DFT results

| formula | space group | theory | nearest neighbours (Ni–Rh) [Å] | nearest neighbours (Sr–Rh) [Å] |
|---|---|---|---|---|
| orthorhombic Rh2NiSr2 | Cmce | DFT-r2SCAN | 2.52 | 3.08 |